DFT results

Within HISS, an O dangling bond (backed by one Si) near the interface of amorphous SiO2 on monolayer MoS2 (0.7 Å into the amorphous SiO2 from interface 2) (remark: one site in one model; a metastable level in HSE06; includes a wider rearrangement of the stack; the defect moves or rebonds away from this site; the same calculation in HSE06 missed its lab check) is found to have a transition level above valence band of monolayer MoS2 (+1/0) of 1.23 eV and a transition level above valence band of monolayer MoS2 (0/-1) of 0.55 eV.

S on O's site near the interface of amorphous HfO2 on monolayer MoS2 (1.4 Å into the amorphous HfO2 from interface 2, at a site bonded to 3 Hf) was studied in r2SCAN+rVV10 (remark: one site in one model; a metastable level in HSE06; the glass itself may hold the carrier; includes a wider rearrangement of the stack; the same calculation in HSE06 missed its lab check), where its transition level above valence band of monolayer MoS2 (+1/0) equals 0.48 eV.